{"compound": "orthorhombic ScIn2AlN4", "space_group": "Amm2", "system": "Zr_Sc, 1 in 4", "method": "MS-B86bl", "remark": "doubtful: it includes the strain energy of another functional's geometry", "substitution energy [eV]": 0.5}
{"compound": "(110)-oriented monoclinic LiFeSi2O6 surface", "space_group": "C2/c", "system": "12.6 Å film", "method": "r²SCAN+rVV10", "remark": "not the ground state", "E_vac − E_CBM [eV]": 5.5}
{"compound": "hexagonal LaAg3Al2", "space_group": "P6/mmm", "system": "Zn_Al, 1 in 12", "method": "BLYP", "remark": "doubtful: it includes the strain energy of another functional's geometry", "substitution energy [eV]": 0.1}
{"compound": "CaBiBS4", "space_group": "C2/m", "system": "sheet, 1 layer", "method": "HISS+SOC", "E_vac − E_CBM [eV]": 3.8}
{"compound": "(10-10)-oriented hexagonal Sr6RhSb2 surface", "space_group": "P-62m", "system": "22.5 Å film", "method": "HSE03", "calculated E_gap [eV]": 0.0}
{"compound": "rhombohedral Sc8P3S4O", "space_group": "R-3m", "system": "B_S (site 1 of 2), 1 in 8", "method": "DFT (PBEsol)", "average DOS within approximately ±0.4 eV of the Fermi level [states/eV per atom]": 0.349}
{"compound": "NiHfAs2", "system": "(100) film, about 10 Å thick (on the ordered crystal's own axes), with P for the outermost As", "method": "DFT (r2SCAN)", "WF [eV]": 4.6}
{"compound": "Cs4TlCl5", "space_group": "I4", "system": "(110) surface, 15.1 Å film", "method": "DFT (r2SCAN)", "E_vac − E_CBM [eV]": 0.6}
{"compound": "Li14P2N6O3", "space_group": "P-3", "system": "neutral N vacancy, 25-atom cell, from the pure elements", "method": "PBEsol+D3(BJ)", "remark": "doubtful: it includes the strain energy of another functional's geometry", "formation enthalpy [eV]": 4.4}
{"compound": "MnAl", "space_group": "P4/mmm", "system": "Zr substituting for Mn, 1 in 16", "method": "DFT (PBEsol)", "average DOS within approximately ±0.4 eV of the Fermi level [states/eV per atom]": 0.628, "spin polarisation of the electronic states near the Fermi level [%]": -29.19, "total spin moment per cell [μ_B]": 33.92, "maximum local spin moment [μ_B]": 2.561}
{"compound": "monoclinic Hf2S2SeTe", "space_group": "Pm", "system": "In_Hf (next to 2 S, 2 Se and 2 Te), 1 in 8", "method": "DFT (PBEsol)", "remark": "doubtful: it includes the strain energy of another functional's geometry", "substitution energy [eV]": 3.3}
{"compound": "monoclinic FeC6N6H8O2", "space_group": "C2/m", "system": "F_O, 1 in 4", "method": "hybrid DFT (HSE06)", "remark": "doubtful", "calculated largest eigenvalue gap in the neighborhood of the Fermi level [eV]": 1.337}
{"compound": "rhombohedral CaTl2PbBr6", "space_group": "R3", "method": "SevenNet-0 (machine-learned potential)", "compression modulus [GPa]": 19}
{"compound": "(010)-oriented monoclinic Hf2NiGeSi surface", "space_group": "C2/m", "system": "7.7 Å film", "method": "hybrid DFT (HSE06)", "WF [eV]": 4.4}
{"compound": "hexagonal BaLaTe2", "space_group": "P6_3/mmc", "system": "neutral Va_La, 32-atom cell", "method": "vdW-DF2", "average DOS within approximately ±0.4 eV of the Fermi level [states/eV per atom]": 0.534}
{"compound": "rhombohedral CsScS2", "space_group": "R-3m", "system": "neutral Va_S, 28-atom cell", "method": "DFT (r2SCAN)", "remark": "doubtful: the moment doesn't fit the electron count, so bands are partly filled on this k-mesh", "total spin moment per cell [μ_B]": 1.555, "maximum local spin moment [μ_B]": 0.108}
{"compound": "tetragonal InGa5P6", "space_group": "P-4m2", "system": "neutral In_P (site 1 of 3), 24-atom cell, from the pure elements", "method": "PET-OMat-S (machine-learned potential)", "formation enthalpy [eV]": 2.8}
{"compound": "orthorhombic Ca2Ir3RhP4", "space_group": "C222", "system": "S_P (site 1 of 3), 1 in 12", "method": "DFT (r2SCAN)", "average DOS within approximately ±0.4 eV of the Fermi level [states/eV per atom]": 0.408}
{"compound": "monoclinic ScNbO4", "space_group": "C2/m", "method": "DFT (r2SCAN)", "mean atomic volume [Å^3/atom]": 14}
{"compound": "CoPdAs6", "space_group": "C2/m", "system": "Ge substituting for As (site 3 of 4), 1 in 24", "method": "DFT (PBEsol)", "substitution energy [eV]": -0.2}
{"compound": "cubic perovskite SrFeO3", "system": "Rh_Fe, 25% Rh", "method": "hybrid DFT (HSE06)", "total spin moment per cell [μ_B]": 12.94, "maximum local spin moment [μ_B]": 3.541}
{"compound": "rhombohedral CsNiF3", "space_group": "R3m", "system": "neutral Va_Cs (site 1 of 2), 30-atom cell, from the pure elements", "method": "DFT (PBEsol)", "formation enthalpy [eV]": 4.6}
{"compound": "(100)-oriented orthorhombic TaNb3C2 surface", "space_group": "Pmn2_1", "system": "9.2 Å film", "method": "r²SCAN+rVV10", "average DOS within approximately ±0.2 eV of the Fermi level [states/eV per atom]": 0.527}
{"compound": "triclinic AgAu3Al4S2Te6", "space_group": "P1", "method": "vdW-DF-cx", "orientationally averaged effective hole mass (harmonic average) [m₀]": 0.360}